Within RPBE//r2SCAN+rVV10, the reaction SiMe2(C2H4CF3)(NMe2) → C7H15F3NSi* + H* (by C-H scission; SiMe2(C2H4CF3)(NMe2) = (dimethylamino)dimethyl(3,3,3-trifluoropropyl)silane) on clean (110) facet of Mo (1.12 nm² cell) (remark: not checked against measurements) is found to have an energy of the adsorbed products relative to the separated reactants of 0.07 eV.
Within optB88-vdW//rev-vdW-DF2, CCCC(ads) → CCC(ads) + C(ads) on mixed-terminated (Ni/Si) NiSi(111) (remark: not checked against measurements; the surface itself rearranges) is found to have a reaction energy with each species adsorbed separately of -0.04 eV.
Within r2SCAN+rVV10, the reaction Si-CH3 + NH3 → Si-NH2 + CH4 of one molecule with one Si-CH3 bond in hydrogenated amorphous silicon carbide (SiC:H) with 42% H (modelled as Si40C44H60) (at one 1.89 Å bond picked as typical, with the attacked Si bonded to 4 C, and the leaving C to 3 H and 1 Si at angles of 111°, 111° and 112° to the bond) (remark: this method missed its lab check on reaction energies; the glass is a bond-switching model) is found to have an overall reaction energy from the separated molecule and glass to the reacted glass and gaseous by-product (negative if exothermic) of -0.74 eV.
Within RPBE//rev-vdW-DF2, Mo(NH₂)Br* → MoBr* + NH₂* on the Mo/N-terminated β-Mo₂N(001) surface (remark: this method puts whole depositions too far uphill; the program warned about an electronic state) is found to have a reaction energy with each species adsorbed separately of 0.56 eV.
Within optB88-vdW//rev-vdW-DF2, the decomposition of adsorbed SiOC(CH₃)(CHC(CH₃)(O)) to adsorbed acetylacetonate and adsorbed atomic silicon on the (0001) surface of ruthenium (acac: acetylacetonate) (remark: not checked against measurements) is found to have a reaction energy with each species adsorbed separately of -0.09 eV.
Within rev-vdW-DF2, the reaction Ti(CH3)(Cp)* → Ti(Cp)* + CH3* on N/Ti-terminated TiN(100) (remark: this method puts whole depositions too far uphill) is found to have a reaction energy with each species adsorbed separately of 1.20 eV.
The reaction Cl* + H* → HCl(g) (recombinative desorption) at the two atoms of one dimer (Ge-Cl and Ge-H) on otherwise clean Ge(001)-2×1 with an in-plane strain of +1.5% (2.64 nm² cell) was studied in HSE06-D3(BJ)//r2SCAN+rVV10 (remark: not checked against measurements), where its reaction energy ΔEr to the isolated products equals 1.91 eV, its reaction energy, final state = products on the surface before desorption equals 1.59 eV and its product desorption energy equals 0.32 eV.
the reaction SiHCl2* → SiHCl* + Cl* on Si-terminated PtSi(011) (axes b < a < c) was studied in RPBE//rev-vdW-DF2 (remark: not checked against measurements), where its reaction energy with each species adsorbed separately equals -0.20 eV.
POF₃(ads) → PF₃(ads) + O(ads) on the Ir(111) surface was studied in RPBE//rev-vdW-DF2 (remark: not checked against measurements), where its reaction energy with each species adsorbed separately equals -0.85 eV.
Within r2SCAN+rVV10//rev-vdW-DF2, dissociation of adsorbed N₂H₄ into 2 adsorbed NH₂ on Rh(111) at a Cl precoverage of 6.0 nm⁻² (1.01 nm² cell) (remark: not checked against measurements; the slab's lower magnetic state isn't used) is found to have a reaction energy with each species adsorbed separately of -0.63 eV.
C54-TiSi₂(111), Si-terminated: cyclo[CH₂CH₂CH₂CH₂CH]* → cyclo[CH₂CH₂CH₂CHCH]* + H* was studied in RPBE//rev-vdW-DF2 (remark: not checked against measurements), where its reaction energy with each species adsorbed separately equals 0.69 eV.
Within r2SCAN+rVV10//rev-vdW-DF2, the surface dissociation step CH₃NH₂* + * → CH₃NH* + H* on Co/Si-terminated CoSi(100) (remark: not checked against measurements; the slab's lower magnetic state isn't used) is found to have a reaction energy with each species adsorbed separately of 0.06 eV.
the reaction Mo(N(CH3)2)4* → Mo(N(CH3)2)3* + N(CH3)2* on Si-terminated hexagonal MoSi2(10-11) was studied in RPBE//rev-vdW-DF2 (remark: this method puts whole depositions too far uphill), where its reaction energy with each species adsorbed separately equals -1.63 eV.
The reaction O-H* + O-AlMe2* → (O)2AlMe* + CH4 (later ligand exchange; following O-H* + AlMe3 → O-AlMe2* + CH4; the grafted Al is bonded to one O and one OH of the surface) on hydroxylated α-Al₂O₃(0001) surface (15.3 bridging OH nm⁻²) (1.37 nm² cell) was studied in RPBE//r2SCAN+rVV10 (remark: not checked against measurements), where its reaction energy ΔEr to the isolated products equals -1.55 eV, its reaction energy, final state = products on the surface before desorption equals -1.49 eV and its product desorption energy equals -0.06 eV.
Within RPBE//rev-vdW-DF2, the surface reaction NbI₅* + Si* → NbI₄* + SiI* on the Si-terminated NbSi₂(101̄2) surface (remark: this method puts whole depositions too far uphill; the surface itself rearranges; a pose with a barely broken bond is lower) is found to have a reaction energy with each species adsorbed separately of -1.10 eV.
Within rev-vdW-DF2 on r2SCAN+rVV10 geometries, the reaction Si-O + H2 → Si-H + H-O of one molecule with one Si-O bond in SiO₂ (amorphous) (at one 1.64 Å bond picked for a low product, with the attacked Si bonded to 4 O, and the leaving O to 2 Si at an angle of 157° to the bond) (remark: the same calculation in r2SCAN+rVV10 missed its lab check on reaction energies; a learned potential made the glass) is found to have an energy of the product minus that of the free molecule plus the empty glass of 0.29 eV.